Computed values

Zr4N5 (zirconium nitride) in C2/m was studied in r2SCAN, where its Re εr at 633 nm wavelength equals 3.5 and its imaginary dielectric function ε2(633 nm) equals 1.1.

Within r2SCAN, YMn6Ge6 (yttrium manganese germanide) in P6/mmm is found to have a normalized volume derivative of the magnetic moment, (V/M)(dM/dV) of 1.03 and an inverse volume compressibility of 131 GPa.

Within r2SCAN, the La-Y-Ni-In compound LaY2Ni3In3 in Amm2 is found to have a free-carrier plasma energy without interband screening of 3.24 eV, a minimum unscreened plasma energy over polarizations of 2.49 eV, an energy of the lowest-lying plasmon of 12.85 eV, a plasmonic FOM (−Re ε/Im ε) at 633 nm of 0.02, a solar absorptance of an opaque sample of 43 % and a T_lum (film thickness 10 nm) of 24 %.

the Rb-Mg-In-Bi compound RbMgInBi2 in I-4m2 was studied in HSE06, where its calculated band gap Eg equals 0.0 eV.

Within r2SCAN, the Y-Mg-Zn compound Y2MgZn16 in R3m is found to have a bulk resistivity times mean free path along the axis where the product is largest of 20.8 ×10⁻¹⁶ Ω m².

Within HSE06, Rb4KTl3Cl8 in R-3m is found to have a calculated band-gap energy (incl. SOC) of 4.58 eV.

Sr2ScNpO6 (strontium scandium neptunium oxide) in P21/c was studied in r2SCAN, where its modulus of the Np atomic spin moment with SO coupling equals 1.67 μ_B.

Sr3Sc(BO3)3 in R-3 was studied in GW (G₀W₀@r2SCAN), where its calculated band gap Eg equals 8.2 eV.

the Ca-Sn-Bi compound Ca4SnBi2 in C2/m was studied in r2SCAN+rVV10, where its calculated band-gap energy (incl. SOC) equals 0.06 eV.

the Ca-Ru-In compound CaRuIn4 in Cmcm was studied in r2SCAN, where its atomic volume equals 23 A^3/atom.

Within r2SCAN, Cs2AgPdF6 in Fm-3m is found to have an absorption cross section per unit volume of a small sphere in water from 400 to 700 nm of 21 μm²/μm³ and an absorption cross section per unit volume of a small sphere in water from 700 to 1350 nm of 8.0 μm²/μm³.

PbCr5Se8 (lead chromium selenide) in C2/m was studied in r2SCAN, where its bulk resistivity times mean free path along the axis where the product is largest equals 199 ×10⁻¹⁶ Ω m² and its degree of spin polarization of the current equals -3 %.

CaLaCuSi3 (calcium lanthanum copper silicide) in Fmmm was studied in r2SCAN, where its plasma energy equals 2.83 eV, its Fermi-surface rms average of vF equals 3.84 ×10⁵ m/s, its bulk resistivity × electron mean free path equals 25.5 ×10⁻¹⁶ Ω m², its plasma frequency along the direction where it is lowest equals 2.13 eV, its maximum Drude plasma frequency equals 3.57 eV and its product of resistivity and electron mean free path along the most favourable axis equals 16.7 ×10⁻¹⁶ Ω m².

the Ba-Ir-Pt-Sn compound Ba2Ir3PtSn4 in P-4m2 was studied in r2SCAN, where its 5d-projected local density of states at the Fermi level per eV per barium atom equals 0.61, its 5d-projected local density of states at the Fermi level per eV per iridium atom equals 0.94, its 5d-projected local density of states at the Fermi level per eV per platinum atom equals 0.51, its 5s-projected local density of states at the Fermi level per eV per tin atom equals 0.071 and its 5p-projected local density of states at the Fermi level per eV per tin atom equals 0.57.

the Y-Hf-Ni compound Y3HfNi8 in R3m was studied in r2SCAN, where its lightness (L*) equals 84, its redness (a*) equals 2, its b* (CIELAB color) equals 6 and its C* equals 7.

Within r2SCAN, Mn2FeSnN (manganese iron tin nitride) in P4/mmm is found to have a formation enthalpy of -0.2 eV/atom.

tantalum(IV) selenide in P-1 was studied in r2SCAN+rVV10, where its mean Bader charge on tantalum atoms equals 1.69 e and its mean Bader charge on selenium atoms equals -0.84 e.

the In-Sn compound In3Sn in Fm-3m was studied in r2SCAN, where its In–In nearest-neighbor distance equals 3.27 Å and its nearest-neighbour In–Sn distance equals 3.27 Å.

Within r2SCAN+rVV10, InAlF6 (indium aluminum fluoride) in C2/m is found to have a mean In Bader volume of 11.3 Å³, a mean Al Bader volume of 3.0 Å³ and a mean F Bader volume of 13.4 Å³.

Within r2SCAN, the Ca-Ag-In compound CaAgIn2 in Cmcm is found to have a nearest-neighbour Ag–In distance of 2.85 Å and a nearest-neighbour Ca–Ag distance of 3.13 Å.

Within r2SCAN, the Pd-Cu-Bi compound Pd8CuBi2 in C2/m is found to have a formation enthalpy of -0.2 eV/atom.

La2PdGe2 (lanthanum palladium germanide) in C2/m was studied in r2SCAN, where its bulk modulus B equals 76 GPa.

SrCaNiF6 (strontium calcium nickel fluoride) in P-31c was studied in r2SCAN+U shifted to the HSE06 gap, where its refractive index extrapolated to infinite wavelength equals 1.45, its high-frequency relative permittivity equals 2.09, its index of refraction at 589 nm equals 1.45, its static electronic birefringence equals 0.015, its birefringence Δn at 589 nm equals 0.016 and its Abbe value equals 87.

Y2PdAg6 in C2/m was studied in r2SCAN, where its free-carrier plasma energy without interband screening equals 4.48 eV, its minimum unscreened plasma energy over polarizations equals 4.11 eV, its energy of the lowest-lying plasmon equals 9.57 eV, its plasmonic FOM (−Re ε/Im ε) at 633 nm equals 0.45, its solar absorptance of an opaque sample equals 40 % and its T_lum (film thickness 10 nm) equals 35 %.